DFT results

Sr2Cu4SnAs3 (space group P-4m2) was studied in DFT (r2SCAN), where its closest Cu–As contact distance equals 2.41 Å, its closest Cu–Sn contact distance equals 2.62 Å and its closest Sr–As contact distance equals 3.24 Å.
Sr2FeScAsO3 (space group P4/nmm) was studied in DFT (r2SCAN), where its closest Sc–O contact distance equals 1.98 Å, its closest Sr–O contact distance equals 2.40 Å and its closest Fe–As contact distance equals 2.46 Å.